1. m-HfO$_2$, F$_{O}$-S$_{O}$ pair, charge 0, spin 1/2, on the O site with 3 Hf at a mean 2.08 Å and the O site with 3 Hf at a mean 2.08 Å, about C1 symmetry, nucleus: Hf with 6 O at 2.03 to 2.32 Å and 1 S at 2.40 Å, 4.45 Å from the atom with the most spin: HSE06 (remark: hardly checked against measurements for such a metal; this charge is never the stable one; the orbital term is left out, and may be large; the isotropic part lacks core polarization) principal ¹⁷⁷Hf hyperfine value (smallest in size) 10.4 MHz, principal ¹⁷⁷Hf hyperfine value (middle in size) 10.6 MHz, principal ¹⁷⁷Hf hyperfine value (largest in size) 12.0 MHz